Task: estimate the r²SCAN result for nitrogen substituting for nickel at an off-centre position in NiAl (space group Pm-3m) (CsCl prototype, 108 atoms in the defect-free supercell).
Answer: middle eigenvalue of the elastic dipole Pij 0.7 eV and highest eigenvalue of the force-dipole tensor 3.4 eV